DFT results

r2SCAN gives YPt2Al2 (#139) a mean absorption of a small sphere in water from 700 to 1350 nm of 3.7 μm² per μm³ and a mean absorption of a small sphere in water from 400 to 700 nm of 30.3 μm² per μm³.

r2SCAN gives PdSbSe (P213) a mean absorption of a small sphere in water from 700 to 1350 nm of 6.1 μm² per μm³ and a mean absorption of a small sphere in water from 400 to 700 nm of 12.6 μm² per μm³.

PBEsol gives Lu2NiRu (Fm-3m) (wavelength: 633, thickness: 10) a mean absorption of a small sphere in water from 700 to 1350 nm of 6.3 μm² per μm³ and a mean ε2 of the transitions between bands from 800 to 2500 nm of 40.6.

r2SCAN+rVV10 predicts that ZrMo3 (#223) has a mean absorption of a small sphere in water from 700 to 1350 nm of 2.6 μm² per μm³ and a mean absorption of a small sphere in water from 400 to 700 nm of 10.4 μm² per μm³.

r2SCAN predicts that Ta2WRu (Fm-3m) has a mean absorption of a small sphere in water from 700 to 1350 nm of 2.5 μm² per μm³ and a mean absorption of a small sphere in water from 400 to 700 nm of 8.1 μm² per μm³.

r2SCAN gives Li2PtSn (#216) a mean absorption of a small sphere in water from 700 to 1350 nm of 1.8 μm² per μm³ and a mean absorption of a small sphere in water from 400 to 700 nm of 47.7 μm² per μm³.

r2SCAN gives CaGaSn (P63/mmc) a mean absorption of a small sphere in water from 700 to 1350 nm of 1.5 μm² per μm³ and a mean absorption of a small sphere in water from 400 to 700 nm of 10.5 μm² per μm³.

r2SCAN+rVV10 predicts that CdI2-type RhTe2 has a mean absorption of a small sphere in water from 700 to 1350 nm of 6.3 μm² per μm³ and a mean absorption of a small sphere in water from 400 to 700 nm of 15.1 μm² per μm³.

r2SCAN+rVV10 gives Zr3Pt (#223) a mean absorption of a small sphere in water from 700 to 1350 nm of 3.7 μm² per μm³ and a mean absorption of a small sphere in water from 400 to 700 nm of 14.4 μm² per μm³.

PBEsol predicts that CaLuRh4 (F-43m) (wavelength: 633, thickness: 10) has a mean absorption of a small sphere in water from 700 to 1350 nm of 2.4 μm² per μm³ and a mean ε2 of the transitions between bands from 800 to 2500 nm of 58.4.

r2SCAN predicts that YRu2Ge2 (#139) has a mean absorption of a small sphere in water from 700 to 1350 nm of 8.2 μm² per μm³ and a mean absorption of a small sphere in water from 400 to 700 nm of 16.5 μm² per μm³.

r2SCAN gives YIr3B (#221) a mean absorption of a small sphere in water from 700 to 1350 nm of 4.7 μm² per μm³ and a mean absorption of a small sphere in water from 400 to 700 nm of 9.6 μm² per μm³.

r2SCAN gives SrPtIn (#62) a mean absorption of a small sphere in water from 700 to 1350 nm of 7.2 μm² per μm³ and a mean absorption of a small sphere in water from 400 to 700 nm of 21.4 μm² per μm³.

PBEsol predicts that Ir3Pd3Pt4H2 (#115) (wavelength: 633, thickness: 10) has a mean absorption of a small sphere in water from 700 to 1350 nm of 1.8 μm² per μm³ and a mean ε2 of the transitions between bands from 800 to 2500 nm of 83.6.

PBEsol predicts that V2Pd (P4/nmm) (wavelength: 633, thickness: 10) has a mean absorption of a small sphere in water from 700 to 1350 nm of 3.1 μm² per μm³ and a mean ε2 of the transitions between bands from 800 to 2500 nm of 55.8.

r2SCAN+rVV10 predicts that NaSb7Te2 (#166) has a mean absorption of a small sphere in water from 700 to 1350 nm of 1.6 μm² per μm³ and a mean absorption of a small sphere in water from 400 to 700 nm of 5.1 μm² per μm³.